{"formula": "Fe₃Co₃Zn₂C₂", "sg": "P4mm", "case": "biaxial ε∥ = +1%, (001) plane", "xc": "PBEsol", "density of states within about 0.2 eV of the Fermi level [states/eV per atom]": 0.758, "spin polarisation near the Fermi level [%]": -69.61, "largest spin moment on one atom [μB]": 1.466, "energy relative to the unstrained cell [meV/atom]": 3.436, "mean in-plane stress, positive in tension [GPa]": 5.134}
{"formula": "NiPt", "sg": "Pm-3m", "xc": "PW91", "density of states within about 0.2 eV of the Fermi level [states/eV per atom]": 1.716, "mean Fermi velocity [10⁵ m/s]": 3.162}
{"formula": "Tb₂BiO₂", "sg": "I4/mmm", "case": "biaxial ε∥ = -1.5%, (100) plane", "xc": "PBE", "density of states within about 0.2 eV of the Fermi level [states/eV per atom]": 1.734, "spin polarisation near the Fermi level [%]": -92.53, "largest spin moment on one atom [μB]": 5.762, "mean in-plane stress, positive in tension [GPa]": -1.461}
{"formula": "TiAgGa₂", "sg": "P4/mmm", "xc": "PBEsol", "density of states within about 0.2 eV of the Fermi level [states/eV per atom]": 0.440, "mean Fermi velocity [10⁵ m/s]": 4.864, "Drude plasma energy (mean over directions) [eV]": 4.550, "Drude plasma energy (in the basal plane) [eV]": 4.132, "Drude plasma energy (along c) [eV]": 5.287, "resistivity times mean free path, ρλ (mean over directions) [10⁻¹⁶ Ω m²]": 13.78}
{"formula": "SrCaCu2O4", "sg": "P4/mmm", "case": "-3% biaxial strain in the (110) plane", "xc": "AM05", "density of states within about 0.2 eV of the Fermi level [states/eV per atom]": 0.183, "energy relative to the unstrained cell [meV/atom]": 18.93, "mean in-plane stress, positive in tension [GPa]": -8.564}
{"formula": "BiNb2AsS4", "sg": "P-3m1", "xc": "PBEsol", "density of states within about 0.2 eV of the Fermi level [states/eV per atom]": 0.295}
{"formula": "GeBi₂Te₄", "sg": "R-3m", "xc": "rev-vdW-DF2", "density of states within about 0.2 eV of the Fermi level [states/eV per atom]": 0.269}
{"formula": "Mo3Fe3Ge2", "sg": "Pmmm", "case": "-4.5% uniaxial strain along [100]", "xc": "PBE", "density of states within about 0.2 eV of the Fermi level [states/eV per atom]": 0.852, "spin polarisation near the Fermi level [%]": -26.45, "largest spin moment on one atom [μB]": 2.295, "energy relative to the unstrained cell [meV/atom]": 7.490, "uniaxial stress, positive in tension [GPa]": -4.016}
{"formula": "B2 TiRu", "xc": "LDA", "density of states within about 0.2 eV of the Fermi level [states/eV per atom]": 0.271, "mean Fermi velocity [10⁵ m/s]": 6.805}
{"formula": "NbV4Mo", "sg": "F-43m", "xc": "r²SCAN", "remark": "doubtful", "density of states within about 0.2 eV of the Fermi level [states/eV per atom]": 0.457}
{"formula": "KGdIr2Se6", "sg": "P4/mmm", "case": "+1.2% biaxial strain in the (001) plane", "xc": "PBE", "density of states within about 0.2 eV of the Fermi level [states/eV per atom]": 0.761, "spin polarisation near the Fermi level [%]": -2.07, "mean in-plane stress, positive in tension [GPa]": 1.073}
{"formula": "EuPdPtAs₂", "sg": "P4/nmm", "xc": "PBE", "remark": "doubtful", "density of states within about 0.2 eV of the Fermi level [states/eV per atom]": 0.969, "spin polarisation near the Fermi level [%]": 53.62}
{"formula": "MnP-type PtSi", "case": "+1.5% [100] uniaxial strain", "xc": "PBEsol", "density of states within about 0.2 eV of the Fermi level [states/eV per atom]": 0.239, "energy relative to the unstrained cell [meV/atom]": 2.201, "uniaxial stress, positive in tension [GPa]": 2.965}
{"formula": "vacancy-ordered double perovskite Cs2WCl6", "sg": "Fm-3m", "xc": "r²SCAN", "density of states within about 0.2 eV of the Fermi level [states/eV per atom]": 1.407, "shear modulus (Hill average) [GPa]": 6.30, "Young's modulus (Hill average) [GPa]": 16.19, "elastic constant C11 [GPa]": 18.46, "elastic constant C12 [GPa]": 9.56, "elastic constant C44 [GPa]": 7.96}
{"formula": "ordered Hf₀.₂₅Zr₀.₇₅N", "sg": "C2/m", "case": "+2.4% [010] uniaxial strain", "xc": "LDA (VWN)", "density of states within about 0.2 eV of the Fermi level [states/eV per atom]": 0.322}
{"formula": "WMoRu6", "sg": "P-6m2", "case": "+3% biaxial strain in the (0001) plane", "xc": "PBEsol", "density of states within about 0.2 eV of the Fermi level [states/eV per atom]": 1.042, "energy relative to the unstrained cell [meV/atom]": 45.09, "mean in-plane stress, positive in tension [GPa]": 15.85}
{"formula": "Pd₃Au₃Sn₂", "sg": "R-3m", "xc": "r2SCAN+rVV10", "density of states within about 0.2 eV of the Fermi level [states/eV per atom]": 0.341}
{"formula": "PtFeNiAl", "sg": "F-43m", "xc": "LDA", "density of states within about 0.2 eV of the Fermi level [states/eV per atom]": 1.129, "mean Fermi velocity [10⁵ m/s]": 2.508, "spin polarisation near the Fermi level [%]": -59.43, "largest spin moment on one atom [μB]": 2.798}
{"formula": "GaAlNSb", "sg": "R3m", "xc": "PBE", "remark": "doubtful", "density of states within about 0.2 eV of the Fermi level [states/eV per atom]": 0.250, "mean Fermi velocity [10⁵ m/s]": 8.847}
{"formula": "AgCuS₂", "sg": "P2₁/c", "case": "biaxial ε∥ = +1.5%, (001) plane", "xc": "PBE+D3(BJ)", "density of states within about 0.2 eV of the Fermi level [states/eV per atom]": 0.394}
{"formula": "YCoPb₅", "sg": "P4/mmm", "xc": "PBEsol", "density of states within about 0.2 eV of the Fermi level [states/eV per atom]": 0.631, "spin polarisation near the Fermi level [%]": -28.81, "largest spin moment on one atom [μB]": 1.058}
{"formula": "Zr₆NiZn", "sg": "Pm-3", "case": "[111] axis strained by +1.6%, remaining dimensions unchanged", "xc": "PBEsol", "density of states within about 0.2 eV of the Fermi level [states/eV per atom]": 1.296, "energy relative to the unstrained cell [meV/atom]": 1.826, "uniaxial stress, positive in tension [GPa]": 1.999}
{"formula": "orthorhombic NiGe", "sg": "Pnma", "xc": "r²SCAN", "density of states within about 0.2 eV of the Fermi level [states/eV per atom]": 0.277}
{"formula": "cubic MoC", "sg": "Fm-3m", "xc": "LDA (VWN)", "density of states within about 0.2 eV of the Fermi level [states/eV per atom]": 0.621, "mean Fermi velocity [10⁵ m/s]": 5.994}